Simulation summary

Co1 Ni1 Si2 (space group Pmm2, orthorhombic), (110) surface, 4.3 Å thick film
functional: GGA-PBEsol
mean distance to the nearest neighbour: 2.287 Å
distance between the film's outermost nuclei: 2.331 Å
shortest distance between two atoms: 2.245 Å

MnFe6 (space group C2/m), (001) surface, 16.9 Å film
functional: GGA-PBE
remark: doubtful
surface energy: 2.55 J/m2